Formula & Symmetry & System & Functional & Remark & Result \\
\hline
Ti$_{3}$VC$_{2}$P$_{2}$ & No. 164 & - & LDA & - & D(E) averaged from about 0.4 eV below to about 0.4 eV above E$_{F}$ 0.460 states/eV per atom \\
Ge$_{4}$Sn$_{4}$S$_{2}$Te$_{5}$Se & No. 10 & biaxially strained by +3% in the (001) plane, cell otherwise fixed & r²SCAN & - & strain-induced change in total energy 12.60 meV/atom; average in-plane stress (tensile positive) 1.727 GPa \\
Zn$_{2}$Hg$_{2}$STe$_{3}$ & No. 156 & - & HSE06 & - & volume 29.7 Å^3/atom \\
Hg$_{2}$Zn$_{3}$S$_{4}$Se & No. 119 & - & MGGAC & - & harmonic mean of the directional hole effective masses 0.360 m_e \\
InGaPAs & No. 25 & biaxially strained by +1.6% in the (001) plane, cell otherwise fixed & M08-SO & - & computed direct gap E$_{g}$,dir 2.460 eV \\
Pt$_{2}$AuSn$_{4}$ & No. 166 & - & r2SCAN-L & doubtful: it includes the strain energy of another functional's geometry & ΔH$_{f}$ -0.36 eV/atom \\
Ti$_{3}$Ru$_{2}$Fe & No. 123 & pressure: 3 GPa & r²SCAN & - & a 3.020 Å; c 9.040 Å; ρ$_{calc}$ 8.089 g cm⁻³; mean nearest-neighbour (NN) spacing 2.605 Å; d$_{min}$(Ru–first shell) 2.628 Å; maximum first-shell bond length around ruthenium 2.633 Å \\
Fe6Co2Pt3Ni & Amm2 & +2.25% biaxial strain in the (100) plane, other dimensions held & SevenNet-l3i5 (machine-learned potential) & - & strain-induced change in total energy 15.08 meV/atom; average in-plane stress (tensile positive) 8.063 GPa \\
MgZn7O8 & Cm & - & PBEsol & - & volume 11.9 Å^3/atom \\
Ca2OsBiO6 & R-3 & -3% biaxial strain in the (0001) plane & r²SCAN & - & total magnetic moment per atom 0.30 μB/atom \\
Au$_{7}$AgCoSn$_{3}$ & No. 44 & - & PET-OMat-S (machine-learned potential) & - & volume 18.8 Å^3/atom \\
In$_{4}$NAs$_{2}$Sb & No. 160 & - & MACE-MPA-0 (machine-learned potential) & - & ΔH$_{f}$ 0.05 eV/atom \\